Simulation summary

* clean (0001) facet of α-phase Al2O3, ordered monolayer of the carboxylic acid C13H10O2 (R-COOH → RCOO* + H*, R = biphenyl-4-yl, H* on a surface anion), 5.11 molecules per nm², 2 per cell: BEEF-vdW on rev-vdW-DF2 geometries (remark: this kind of calculation missed its lab check; such changes were mostly too negative) ΔΦ (vacuum level shift, no band bending) -0.92 eV
* Rh in Fm-3m, hop of a single Ti impurity into an adjacent Rh vacancy, 2.69 Å jump with fractional vector 0, 0.5, 0.5: r2SCAN (remark: not checked against measurements) migration barrier 1.13 eV
* CH3CH(CH3)CH3(ads) → CH3C(CH3)CH3(ads) + H(ads) on HfN(100) with mixed Hf/N termination: harmonic transition-state theory on RPBE//rev-vdW-DF2 (remark: the program warned about an electronic state) common logarithm of the rate constant of the back reaction in s⁻¹ per site, at 300 °C and unit coverages -2.4, log10 of the reactive sticking coefficient at 300 °C -20.2
* an extra N atom in amorphous Ta2N, in one cell, at the most stable site, with nearby atoms Ta 2.14, Ta 2.14, Ta 2.15, Ta 2.19, Ta 2.20, Ta 2.48 Å away: r2SCAN (remark: a learned potential made the glass) atoms-in-molecules (AIM) net charge on the N atom -1.70 e, estimated nitrogen partial volume v_N 3.2 Å^3, max. displacement u_max of the host atoms (reached by N) 0.22 angstrom